Calculated properties

r²SCAN predicts that cubic TiMo2Al (F-43m, #216) has a Ti 3d orbital occupancy per atom of 2.8, an occupied Ti 3d band center relative to the Fermi level of -2.13 eV, a Mo 4d orbital occupancy per atom of 5.4, an occupied Mo 4d band center relative to the Fermi level of -2.51 eV, an Al 3p orbital occupancy per atom of 2.4 and an occupied Al 3p band center relative to the Fermi level of -3.08 eV.
r²SCAN predicts that monoclinic Ca2YbSbO6 (Pc, #7) has an Yb 5d orbital occupancy per atom of 1.1, a centroid of the occupied Yb 5d PDOS (E_VBM = 0) of -2.55 eV, an Yb 4f orbital occupancy per atom of 13, a centroid of the occupied Yb 4f PDOS (E_VBM = 0) of -1.27 eV, a Sb 5s orbital occupancy per atom of 0.7 and a centroid of the occupied Sb 5s PDOS (E_VBM = 0) of -7.32 eV.
r²SCAN gives NASICON-type NaHf2(AsO4)3 a Hf 5d orbital occupancy per atom of 1.7, a centroid of the occupied Hf 5d PDOS (E_VBM = 0) of -3.39 eV, an As 4s orbital occupancy per atom of 0.5, a centroid of the occupied As 4s PDOS (E_VBM = 0) of -8.38 eV, an As 4p orbital occupancy per atom of 1.1 and a centroid of the occupied As 4p PDOS (E_VBM = 0) of -4.68 eV.
r2SCAN+U predicts that cubic Tl2CdNiF6 (Fm-3m, #225) has a Ni 3d orbital occupancy per atom of 8.1, a centroid of the occupied Ni 3d PDOS (E_VBM = 0) of -1.76 eV, a F 2p orbital occupancy per atom of 5.7 and a centroid of the occupied F 2p PDOS (E_VBM = 0) of -2.76 eV.
r²SCAN gives orthorhombic Y2CoPtSi4 (Amm2, #38) a Si 3p orbital occupancy per atom of 2.9 and an occupied Si 3p band center relative to the Fermi level of -3.87 eV.
r2SCAN+rVV10 gives Sr3InP3 (Pnma) an In 5s orbital occupancy per atom of 1.1, a centroid of the occupied In 5s PDOS (E_VBM = 0) of -6.31 eV, an In 5p orbital occupancy per atom of 1.9, a P 3p orbital occupancy per atom of 4.6 and a centroid of the occupied P 3p PDOS (E_VBM = 0) of -1.54 eV.
r²SCAN gives Ba2OF2 (P42/mcm) a Ba 5p orbital occupancy per atom of 5.9, a centroid of the occupied Ba 5p PDOS (E_VBM = 0) of -10.40 eV, an O 2p orbital occupancy per atom of 5.4, a centroid of the occupied O 2p PDOS (E_VBM = 0) of -0.26 eV, a F 2p orbital occupancy per atom of 5.8 and a centroid of the occupied F 2p PDOS (E_VBM = 0) of -3.02 eV.
r2SCAN+rVV10 gives tetragonal Cu2MgGeTe4 (I-42m, #121) a Cu 3d orbital occupancy per atom of 9.8, a centroid of the occupied Cu 3d PDOS (E_VBM = 0) of -2.35 eV, a Ge 4s orbital occupancy per atom of 1.5, a centroid of the occupied Ge 4s PDOS (E_VBM = 0) of -9.67 eV, a Ge 4p orbital occupancy per atom of 2.4 and a Te 5s orbital occupancy per atom of 1.8.
r²SCAN predicts that tetragonal TiIr2Cu (P4/mmm, #123) has a Ti 3d orbital occupancy per atom of 2.8, an occupied Ti 3d band center relative to the Fermi level of -2.91 eV, an Ir 5d orbital occupancy per atom of 8.0, an occupied Ir 5d band center relative to the Fermi level of -3.13 eV, a Cu 3d orbital occupancy per atom of 9.6 and an occupied Cu 3d band center relative to the Fermi level of -3.25 eV.
r2SCAN+U predicts that trigonal CsFeIrO6 (P312, #149) has a Cs 5p orbital occupancy per atom of 6.0, an occupied Cs 5p band center relative to the Fermi level of -6.35 eV, a Fe 3d orbital occupancy per atom of 5.6, an occupied Fe 3d band center relative to the Fermi level of -5.69 eV, an Ir 5d orbital occupancy per atom of 5.7 and an occupied Ir 5d band center relative to the Fermi level of -6.32 eV.
r²SCAN gives tetragonal AgAu7Ga2Sb2 (I4/mmm, #139) an Ag 4d orbital occupancy per atom of 9.9, an occupied Ag 4d band center relative to the Fermi level of -4.52 eV, an Au 5d orbital occupancy per atom of 9.6, an occupied Au 5d band center relative to the Fermi level of -4.81 eV, a Ga 4s orbital occupancy per atom of 1.5 and an occupied Ga 4s band center relative to the Fermi level of -6.11 eV.
r2SCAN+U predicts that Rb2Ni2PoO6 (C2/m) has an O 2p orbital occupancy per atom of 5.1 and a centroid of the occupied O 2p PDOS (E_VBM = 0) of -2.39 eV.
r²SCAN gives triclinic Y3AuO6 (P-1, #2) an Y 4d orbital occupancy per atom of 1.2, a centroid of the occupied Y 4d PDOS (E_VBM = 0) of -2.51 eV, an Au 5d orbital occupancy per atom of 8.8, a centroid of the occupied Au 5d PDOS (E_VBM = 0) of -3.82 eV, an O 2p orbital occupancy per atom of 4.9 and a centroid of the occupied O 2p PDOS (E_VBM = 0) of -2.03 eV.
r²SCAN predicts that trigonal Ni2Ga2Si (P-3m1, #164) has a Ni 3d orbital occupancy per atom of 8.9, an occupied Ni 3d band center relative to the Fermi level of -2.96 eV, a Ga 4s orbital occupancy per atom of 1.0, an occupied Ga 4s band center relative to the Fermi level of -7.89 eV, a Ga 4p orbital occupancy per atom of 2.3 and an occupied Ga 4p band center relative to the Fermi level of -4.89 eV.
r²SCAN gives hexagonal Ti6In2Ge (P-62m, #189) a Ge 4s orbital occupancy per atom of 1.4, an occupied Ge 4s band center relative to the Fermi level of -9.34 eV, a Ge 4p orbital occupancy per atom of 3.3 and an occupied Ge 4p band center relative to the Fermi level of -3.21 eV.
r2SCAN+rVV10 gives monoclinic KTlMgBr4 (P21/m, #11) a K 3p orbital occupancy per atom of 6.0, a centroid of the occupied K 3p PDOS (E_VBM = 0) of -11.95 eV, a Tl 6s orbital occupancy per atom of 2.0, a centroid of the occupied Tl 6s PDOS (E_VBM = 0) of -3.05 eV, a Tl 6p orbital occupancy per atom of 0.8 and a Br 4p orbital occupancy per atom of 5.6.